Computed values

rhombohedral TaSe2 in R-3m, +1.6% (0001) biaxial strain | HSE06+D3(BJ) | calculated energy gap: 0.00 eV [experiment: unstrained TaSe2 (2H, P63/mmc): band gap = 0 eV (a metal, no gap)]
Hf2MoPt in P4/mmm | PBEsol+DMFT | calculated energy gap: 0.00 eV
orthorhombic GaAlNSb in Pmn2_1 | rev-vdW-DF2 (remark: doubtful: the cell's symmetry or starting geometry may have kept it from a lower structure) | mean atomic volume: 18.6 Å³/atom
tetragonal NbW2Mo4 in I4mm | PET-OMat-S (machine-learned potential) | softest optical mode frequency at q = 0 (negative if unstable): 81.39 cm⁻¹
Mn8Te3Se5 in Cm | rVV10 (remark: not the ground state) | E_f: -0.10 eV/atom
orthorhombic Zr2CrHf2Mn in Cmcm | HSE (remark: doubtful: it relaxed to a cell whose proportions differ from the given one's by over 8%) | mean atomic volume: 19.0 Å³/atom
monoclinic La4Zr3ScBi2Sb2 in C2 | r²SCAN | lattice constant a: 6.343 Å | lattice parameter b: 17.35 Å | c: 6.342 Å | crystallographic density D_x: 7.309 g/cc | mean nearest-neighbour (NN) spacing: 3.152 Å | cell angle beta (conventional cell): 90.16 deg
C6H16I2N2Pd in C2/c, at 4 GPa | r²SCAN+rVV10 | distance from palladium to the furthest atom in its first coordination sphere: 2.101 Å | relative volume variation: -15.26 %
tetragonal CdTa2Mo in P4/mmm, at the lattice parameters of CdZr2Mo | GGA-PBEsol | DOS within ~0.2 eV of E_F: 0.480 states/eV per atom
tetragonal Co2CuAl4 in I4/mmm | PET-OMat-S (machine-learned potential) | elastic tensor component C44: 21.79 GPa | Poisson's ratio (Voigt–Reuss–Hill average): 0.355 | longitudinal wave velocity of the polycrystalline aggregate: 5.467 km/s | shear sound speed (polycrystalline): 2.592 km/s | Θ_D (elastic): 363.5 K
orthorhombic TiMo in Pmmn | MS1 | calculated energy gap: 0.00 eV
monoclinic CrSbS2 in C2/m | PBEsol+DMFT | calculated energy gap: 0.00 eV